Computed values

β-Ga2O3 in C2/m, pair made of Li on the Ga site and Li at an interstitial site, charge 0, spin 1/2, on the Ga site with 4 O at a mean 1.84 Å, about C1 symmetry, nucleus: Ga with 4 O at 1.82 to 1.87 Å, 3.26 Å from the atom with the most spin
functional: r2SCAN on HSE06 geometries
remark: a lower, rearranged state exists; the sign means little, as η is near 1
⁶⁹Ga quadrupole coupling constant: 15.7 MHz

α-GaN, Rh at an interstitial site, charge 0, spin 1/2, about C1 symmetry, nucleus: Ga with 4 N at 1.85 to 1.95 Å, 3.52 Å from the atom with the most spin
functional: DD-PBE0 on HSE06 geometries
⁶⁹Ga quadrupole coupling constant: -16.5 MHz
atomic spin population (Voronoi partitioning): 0.012 electrons